Crystal & Space group & Case & Method & Remark & FWHM at 0 K of the luminescence from electron capture by a centre of charge +1 [eV] & Full width at half maximum of the emission band at 0 K for hole capture at charge 0 [eV] \\
\hline
4H-silicon carbide & P6$_{3}$mc & vacancy on the silicon sublattice complexed with sulfur on the carbon site, hk configuration, Si(h) and C(k) sites, total magnetic moment 1 μ_B for q = +1 and 2 μ_B for q = 0 & HISS & the spin is unsure; may be a broken-symmetry spin state; such values missed their lab check & 0.31 & 0.44 \\